- the gas-phase reaction AlH2(NEt2) → AlH(NEt2) + H: PBE0-D3(BJ) interatomic distance from aluminum to the hydrogen atom of the leaving ligand in the reactant 1.584 angstrom, total Wiberg-Mayer bond order to the dissociating ligand 0.92, relaxed stretching force constant of the bond being broken 211 N/m, net charge on the dissociating ligand in the undissociated reactant from Bader analysis -0.74 e, electronic dissociation energy with fragments kept at their geometries in the reactant 353 kJ mol⁻¹
- gaseous In(SiH3)3, name: tris(silyl)indium: ωB97M-V//ωB97X-D3(BJ) (remark: not checked against measurements) ionisation energy (vertical) 8.81 eV, adiabatic IE 7.99 eV, vertical electron affinity 1.13 eV, adiabatic electron affinity 1.45 eV, vertical detachment energy (VDE) of the anion 2.01 eV
- Ru(0001) with 1.0 F/nm² on the terrace, etch step *RuO + *F → RuOF(g) (the Ru is an adatom, and takes F from the terrace), 1.01 nm² surface cell: RPBE//r²SCAN+rVV10 (remark: not checked against measurements; a structure isn't fully relaxed) energy of reaction to the adsorbed products, desorption energy not included -0.31 eV, reaction energy with the product kept adsorbed in its lowest-energy geometry found -0.78 eV
- otherwise hydrogen-saturated 2×1 silicon (001) surface, band of the antisymmetric deformation of SiH3 bonded to Ge (mixed with the antisymmetric deformation of SiH3 bonded to Si; 2 modes per cell) at the reacting site after the step Si2H6(g) → SiH3* + SiH3* (at the two atoms of one dimer (bare Si and bare Ge)), cell area 2.4 nm²: PBEsol (remark: the product may have lower forms) harmonic freq. (intensity-weighted avg.) 888 1/cm
- single sulfur atom adsorbed on a suspended GaS monolayer: r²SCAN+rVV10 (remark: the same atoms are lower as another defect; not checked against measurements) binding energy of the free neutral atom to the sheet (positive if bound) 1.56 eV
- formation of [Hg(NH3)3(H2O)2]²⁺ from [Hg(NH3)2(H2O)3]²⁺ and NH3 in aqueous solution with release of H2O: r²SCAN-D4/SMD//B3LYP-D4 with no outer waters (remark: the same calculation in ωB97M-V/SMD missed its lab check; the method's mean absolute error on like measurements is 8.8 log units) base-10 logarithm of the binding constant K at 25 °C 2.2
- titanium disilicide (Fddd), substitutional vanadium on the Ti site, a < b < c: r2SCAN ΔV_rel, 192-site supercell -4.9 Å^3, nearest defect atom–Si distance 2.51 angstrom, QTAIM charge of the V defect atom 0.90 e
- unmodified HfO2(001) in the monoclinic phase, ordered monolayer of the thiol C4H10S (R-SH → RS* + H*, R = butyl, H* on a surface anion): BEEF-vdW on rev-vdW-DF2 geometries (remark: this kind of calculation missed its lab check) optimal packing density in terms of energy per molecule, comparing 2.53 and 3.79 2.53 molecules/nm²
- rhodium silicide (Rh3Si4) (Pnma): RPBE//rev-vdW-DF2 formation enthalpy at 298 K including harmonic vibrational contributions -0.690 eV/atom
- O2 on amorphous Si2N2O with NH2, OH and NH surface densities of 1.7, 3.4 and 3.4 nm⁻², adsorbed as the whole molecule, 0.85 per square nanometre: r²SCAN+rVV10 (remark: not checked against measurements; one small patch, and a learned potential made the glass; the surface is metastable, as it has a lower form; at best metastable, as a reacted form is lower in r2SCAN+rVV10) adsorption energy E_ads (negative = exothermic) -0.18 eV
- ZrO2, o-phase, Pbca, antipolar, unstrained: r2SCAN calculated energy gap 4.35 eV
- aqueous-phase transformation of octahedral [InF2(H2O)4]⁺ (S = 0) into trigonal bipyramidal [InF2(H2O)3]⁺ (S = 0), any H2O consumed or released counted as liquid water: PBE0-D3(BJ)/SMD//B3LYP-D4 with no outer waters (remark: not checked against measurements; a structure keeps a stray imaginary mode) standard ΔG at 25 °C 24.0 kJ mol⁻¹